Ca on Hf's site next to W on Hf's site in monoclinic HfO2 [P21/c] (charge -1, spin 1/2, about C1 symmetry, nucleus: O with 1 W at 1.90 Å, 1 Hf at 2.07 Å and 1 Ca at 2.38 Å, 1.9 Å from the atom with the most spin) was studied in PBEsol on HSE06 geometries, where its isotropic ¹⁷O hyperfine coupling a equals 2.59 MHz, its axial ¹⁷O hyperfine coupling b (A∥ = a + 2b) equals -8.75 MHz and its net spin on the atom (in its Voronoi cell) equals 0.062 electrons.